Simulation summary

Formula, System, Theory, Remark, NQCC C_Q for ¹⁷O [MHz], EFG tensor asymmetry
low-density a-InGaZnO₄ model with ρ = 5.53 g·cm⁻³, "O atom (bonded to 1 In, 1 Ga and 2 Zn; 3.22 Å from the defect) at an O vacancy (charge +2; the missing O was bonded to 2 In and 1 Ga; nearest metals In at 2.4 Å, In at 2.5 Å, Ga at 2.9 Å, Ga at 3.0 Å and Zn at 3.1 Å)", r²SCAN, such values missed their lab check; a learned potential made the glass, -2.25, 0.74